First-principles data

compound  space group  method  per-atom electron population of the occupied La(5d) states  band center ε_5d − E_VBM of occupied La states [eV]  per-atom electron population of the occupied La(4f) states  band center ε_4f − E_VBM of occupied La states [eV]  per-atom electron population of the occupied Y(4d) states  band center ε_4d − E_VBM of occupied Y states [eV]
Y2LaN3  C2/m  DFT-r2SCAN  1.5  -1.76  0.2  -1.15  1.5  -1.68